First-principles data

compound	symmetry	case	method	remark	effective activation energy for diffusion via Al vacancies along the b axis at 300 °C (formation + migration) [eV]	effective activation energy for diffusion via Al interstitials along the b axis at 300 °C (formation + migration) [eV]
orthorhombic ReAl₆	Cmcm	Al excess of 0.2 at.%	RPBE + dilute-defect thermodynamics	the same calculation in r2SCAN missed its lab check on diffusion in compounds	1.79	1.74